Computed values

Q: What does HSE06 give for Al2O3 (P63/mmc)?
A: The calculated VBM–CBM gap is 6.25 eV.
In the lab, Al2O3 (sapphire, R-3c) shows a band gap of 9.0 eV.

Q: What does GFN1-xTB (tight binding) give for a neutral Ti-site vacancy (site 3 of 4) in Ti3Se5 (P-1) (periodic cell with 32 atoms)?
A: The average DOS within approximately ±0.4 eV of the Fermi level is 2.203 states/eV per atom.

Q: What does PBEsol give for an In substitutional on Al (15-fold site) in Al2CrNb3C2 (P3m1) (1/8 substitution)?
A: The average DOS within approximately ±0.4 eV of the Fermi level is 0.504 states/eV per atom.

Q: What does r²SCAN+SOC give for a F substitutional on N in RuZr4N2 (Cmcm) (1/8 substitution)?
A: The average DOS within approximately ±0.4 eV of the Fermi level is 0.464 states/eV per atom.

Task: estimate the PBEsol result for Zr substituting for Hf in Hf2V3Fe (R-3m) (1 in 8).
Answer: energy of substitution 0.11 eV

Q: What does PBEsol give for NiIr2O6(001) surface (P42/mnm) (13.9 Å thick film)?
A: The magnetic moment per atom is 0.26 Bohr magnetons per atom.

Task: estimate the BLYP+U result for a Ni substitutional on Si in orthorhombic MgSiN2 (1/8 substitution).
Answer: cell spin magnetic moment 3.989 Bohr magnetons and maximum atom-resolved spin moment 1.895 Bohr magnetons

Task: estimate the r²SCAN+rVV10 result for Cu2LaSb2Se2O4 (Fmmm) (remark: doubtful: the average over energy may be far from the value at the Fermi level itself, and can even change the other way).
Answer: average DOS within approximately ±0.4 eV of the Fermi level 0.251 states/eV per atom

Task: estimate the LDA result for Fe2NpSi2 (I4/mmm).
Answer: ΔHf -0.40 eV atom⁻¹

Q: What does r²SCAN give for ZnNi4O8 (R-3m) (remark: not the ground state)?
A: The unit cell dimension a is 5.647 angstrom and the cell parameter along the c axis is 14.78 angstrom.

Q: What does r²SCAN+rVV10+SOC give for W substituting for V in Ta5VCN5 (P3m1) (1 in 4) (remark: doubtful: it includes the strain energy of another functional's geometry)?
A: The energy of substitution is 1.25 eV.

Task: estimate the rVV10 result for SnZnTi2(100) surface (I4/mmm) (8.0 Å thick film).
Answer: average DOS within approximately ±0.2 eV of the Fermi level 1.078 states/eV per atom